Within HISS + one-dimensional multiphonon theory with HSE06 coupling, a Mo atom occupying a Ti lattice site in rutile titanium dioxide (space group #136) (N↑ − N↓ equivalent to 0 μB at q = +2 and 1 μB at q = +1) (remark: depends on the cell's size; from an extrapolated curve; other routes probably dominate; such values missed their lab check badly, and real capture can be far faster) is found to have a direct multiphonon-emission cross section for conduction-band electron capture at 300 K, q = +2 of 2.4e-16 cm².